Calculated properties

## subsurface N migration toward the (111) surface of Ir, N_sub → N_ads between lowest-energy sites, starting depth ≤ 2.15 Å, weakest-bound of 3 adatoms per cell (5.2 nm⁻²), the rest coadsorbed
r2SCAN+rVV10 + harmonic transition-state theory on rescaled rev-vdW-DF2 geometries and vibrations results
remark: not checked against measurements
log10 of the rate constant in s⁻¹ (200 °C): 7.2
log10 of the rate constant in s⁻¹ (300 °C): 8.2
log10 of the rate constant in s⁻¹ (400 °C): 9.0